| Crystal | Symmetry | Case | Theory | Result |
|---|---|---|---|---|
| tetragonal Si3MoRu2 | P4/mmm, No. 123 | - | r²SCAN | density of states within about 0.4 eV of the Fermi energy 0.469 states/eV per atom; ω_max(Γ) of the simulation cell 433.2 1/cm |
| orthorhombic Fe5Ga | Cmmm, No. 65 | - | r²SCAN | volume per atom 12.1 Å^3/atom |
| tetragonal Ga2Te3 | I41md, No. 109 | biaxial ε_∥ = +1.5%, (001) plane | LDA | volume per atom 33.7 Å^3/atom |
| cubic ScNbRu4 | F-43m, No. 216 | keeping the ScNbCo4 lattice | vdW-DF-cx | theoretical band-gap energy 0.00 eV |
| orthorhombic Sr2AgAl | Amm2, No. 38 | - | GGA-PBEsol | Poisson's ratio (Voigt–Reuss–Hill average) 0.361; polycrystalline longitudinal sound velocity 3.169 km s⁻¹; transverse acoustic velocity v_T in polycrystalline form 1.478 km s⁻¹; Debye temperature from elastic wave velocities 156.9 K |
| tetragonal CaRuSi2 | P4/mmm, No. 123 | - | GGA-PBEsol | Debye temperature from elastic wave velocities 461.0 K |
| orthorhombic NiSi | Pmmn, No. 59 | sheared by +1.12% between the [001] and [010] axes | r²SCAN | density of states within about 0.2 eV of the Fermi energy 0.257 states/eV per atom; mean Fermi speed 6.006 10⁵ m/s; ΔE vs. the undeformed cell 0.612 meV atom⁻¹; shear stress component 1.546 GPa |
| rhombohedral PdNi2Sn4 | R-3m, No. 166 | pressurized to 8 GPa | HSE06 | theoretical band-gap energy 0.00 eV |